{"compound": "ScZrMnCo3", "space_group": "R3m", "method": "DFT-r2SCAN", "d ln μ/d ln V of the magnetic moment μ": 1.55, "hydrostatic bulk modulus [GPa]": 130}
{"compound": "Ta2Fe3Al", "space_group": "P63/mmc", "method": "DFT-r2SCAN", "d ln μ/d ln V of the magnetic moment μ": 1.76, "hydrostatic bulk modulus [GPa]": 188}
{"compound": "SrLa5In4", "space_group": "P4/mmm", "method": "DFT-r2SCAN", "d ln μ/d ln V of the magnetic moment μ": 0.02, "hydrostatic bulk modulus [GPa]": 34.9}
{"compound": "Co5Pd", "space_group": "Cmmm, no. 65", "method": "DFT-r2SCAN", "d ln μ/d ln V of the magnetic moment μ": 0.35, "hydrostatic bulk modulus [GPa]": 198}